Calculated properties

SnCdCa2N (P4/mmm) / GGA-PBEsol / elastic tensor component C33 88.79 GPa / elastic tensor component C44 44.01 GPa / unscreened plasma energy averaged over polarisation directions 4.627 eV / in-plane Drude plasma frequency 4.644 eV / bare c-axis plasma frequency ω_p,c 4.594 eV / orientation-averaged ρλ product 13.49 10⁻¹⁶ Ω m²
TaTiCd (P4/nmm) / GGA-PBEsol / elastic tensor component C33 122.8 GPa / elastic tensor component C44 73.94 GPa / unscreened plasma energy averaged over polarisation directions 3.674 eV / in-plane Drude plasma frequency 4.242 eV / bare c-axis plasma frequency ω_p,c 2.121 eV / orientation-averaged ρλ product 14.58 10⁻¹⁶ Ω m²
AlCo2Si2 (P-3m1) / r²SCAN / elastic tensor component C33 447.9 GPa / elastic tensor component C44 91.27 GPa / Poisson's ratio (Hill) 0.259 / longitudinal sound velocity v_l (polycrystalline) 7.929 km/s / v_t (polycrystal) 4.522 km/s / Debye temperature from elastic constants 653.1 K
Zr5HfN6 (P-6m2) / GGA-PBEsol / elastic tensor component C33 546.2 GPa / elastic tensor component C44 126.1 GPa / Poisson's ratio (Hill) 0.251 / longitudinal sound velocity v_l (polycrystalline) 7.523 km/s / v_t (polycrystal) 4.340 km/s / Debye temperature from elastic constants 631.6 K
CdY2ScN (P4/mmm) / GGA-PBEsol / elastic tensor component C33 172.0 GPa / elastic tensor component C44 67.84 GPa / unscreened plasma energy averaged over polarisation directions 2.293 eV / in-plane Drude plasma frequency 2.312 eV / bare c-axis plasma frequency ω_p,c 2.254 eV / orientation-averaged ρλ product 19.49 10⁻¹⁶ Ω m²
Al3Pt2La (P6/mmm) / GGA-PBEsol / elastic tensor component C33 247.1 GPa / elastic tensor component C44 60.84 GPa / unscreened plasma energy averaged over polarisation directions 5.656 eV / in-plane Drude plasma frequency 5.499 eV / bare c-axis plasma frequency ω_p,c 5.957 eV / orientation-averaged ρλ product 11.01 10⁻¹⁶ Ω m²
Ga2NiRhCa (I-4m2) / GGA-PBEsol / elastic tensor component C33 144.1 GPa / elastic tensor component C44 42.86 GPa / unscreened plasma energy averaged over polarisation directions 4.625 eV / in-plane Drude plasma frequency 4.270 eV / orientation-averaged ρλ product 13.95 10⁻¹⁶ Ω m² / basal-plane ρλ 15.55 10⁻¹⁶ Ω m²
AgBa2O4 (I4/mmm) / HSE / elastic tensor component C33 183.6 GPa / elastic tensor component C44 40.62 GPa / Poisson's ratio (Hill) 0.282 / longitudinal sound velocity v_l (polycrystalline) 5.022 km/s / v_t (polycrystal) 2.766 km/s / Debye temperature from elastic constants 364.0 K